When cubic Nb4Mn4Ni4Tl3Ga in No. 215 is calculated with PBEsol+SOC (remark: not the ground state), the total magnetic moment per atom is 0.39 μ_B/atom. When Hf3W in Immm is calculated with PBEsol, the formation energy per atom is 0.09 eV per atom. We ran HSE06 on tetragonal BaZnPb6 in No. 123 and found that its volume per atom is 33.6 Å^3/atom. When monoclinic Ti2PtS6 in No. 12 (at 6 GPa) is calculated with HSE06+D3(BJ), the calculated direct gap Eg,dir is 0.383 eV and the directionally averaged hole effective mass (harmonic mean) is 0.579 m_0. When cubic HfCrRuAl in No. 216 is calculated with HSE06, the calculated bandgap is 0.59 eV. We ran r²SCAN+D3(BJ) on monoclinic In3Al3S2Te4 in No. 8 (on the lattice of In3Ga3S2Te4) and found that its ⟨dNN⟩ is 2.572 angstrom and its mean distance between the aluminum site and the 4 closest atoms is 2.549 angstrom. When hexagonal MgCdSe2 in No. 187 is calculated with HSE06@PBE, the calculated direct gap Eg,dir is 1.392 eV. We ran LDA on tetragonal AgRu in No. 123 (remark: doubtful: it includes the strain energy of another functional's geometry) and found that its formation energy per atom is 0.68 eV per atom. When orthorhombic LiHgBi in No. 63 is calculated with HSE06, the DOS within ~0.2 eV of EF is 0.343 states/eV per atom. We ran MACE-MPA-0 (machine-learned potential) on orthorhombic Mg4CuO5 in No. 71 and found that its formation energy per atom is -2.36 eV per atom. We ran r2SCAN on tetragonal CaV2In4 in No. 139 (remark: not the ground state) and found that its DOS within ~0.2 eV of EF is 0.667 states/eV per atom, its spin polarization around the Fermi energy is 3.72 % and its maximum local spin moment is 2.401 μB. We ran TM on triclinic C4N5O3 in No. 2 (at 4.5 GPa) and found that its calculated bandgap is 0.00 eV. We ran r2SCAN on trigonal Hg3ZnS2Te2 in No. 156 (remark: without LO-TO splitting) and found that its top zone-centre optical mode is 301 1/cm. When monoclinic Ge7Se6Te in No. 12 is calculated with r2SCAN, the a-axis lattice constant is 17.52 angstrom, the unit-cell edge length b is 4.011 angstrom, the lattice parameter c is 9.809 angstrom, the calculated density is 5.766 g/cc, the ⟨dNN⟩ is 2.765 angstrom and the β angle of the conventional unit cell is 112.0 °. When cubic ZrFe2Sn in No. 225 is calculated with r2SCAN (remark: doubtful: a missing or small moment may come from starting with too little spin, or none), the bulk elastic modulus is 186 GPa. We ran HSE06 on cubic NbRu2Zn in No. 225 and found that its DOS within ~0.2 eV of EF is 0.628 states/eV per atom, its average Fermi velocity is 4.560 10⁵ m/s, its shear modulus (VRH average) is 99.02 GPa, its Young's modulus E in the Hill approximation is 261.4 GPa, its stiffness matrix element C11 is 346.3 GPa and its stiffness matrix element C12 is 189.7 GPa.